Calculated properties

Fe2GaN3 (Imm2), +2.4% (100) biaxial strain
functional: SevenNet-0 (machine-learned potential)
V/N: 10.5 Å³/atom

AuInO (Cmme), P = 15 GPa
functional: PBEsol
DOS within ~0.4 eV of EF: 0.151 states/eV per atom